With LDA, we obtain for Ag6GeO8S (space group I4_1/amd) (remark: doubtful: it includes the strain energy of another functional's geometry) a heat of formation of -0.88 eV atom⁻¹. With PBEsol, we obtain for B6V2W(10-10) surface (space group P6/mmm) (film thickness 18.1 Å) a density of states within about 0.2 eV of the Fermi energy of 0.452 states/eV per atom. With r²SCAN+SOC, we obtain for GeIr2LaSn (space group P4/nmm) a density of states within about 0.4 eV of the Fermi energy of 0.531 states/eV per atom. With HISS, we obtain for NbO5V(010) surface (space group P2_1/m) (film thickness 7.4 Å) an E_vac − E_VBM of 8.67 eV. With LDA, we obtain for the (110) surface of inverse Heusler Mn2CoGe (space group F-43m) (8.0 Å film) (remark: doubtful: the run may have ended in a false, metastable or unconverged electronic or spin state) a spin polarisation near the Fermi level of -1.21 %. With BEEF-vdW, we obtain for a Se-for-S substitution (next to 2 Mn and 1 Ta) in a sheet of Mn2S6Ta (1/18 substitution) a density of states within about 0.4 eV of the Fermi energy of 0.372 states/eV per atom, a spin polarisation near the Fermi level of -54.81 %, a net spin magnetization integrated over the cell of 15.24 μ_B and a maximum atom-resolved spin moment of 2.642 μ_B. Calculations on Ir5Rh4(100) surface (space group I4/mmm) (film thickness 4.0 Å) with r²SCAN yield a calculated VBM–CBM gap of 0.00 eV. Calculations on a neutral vacancy on the Cd sublattice (site 2 of 4) in ordered Cd0.625Hg0.375Te (space group P-4) (periodic cell with 32 atoms) with r²SCAN yield a calculated maximum bandgap in the neighbourhood of the Fermi energy of 0.643 eV and a calculated ε(lowest unoccupied) − ε(highest occupied) of 0.000 eV.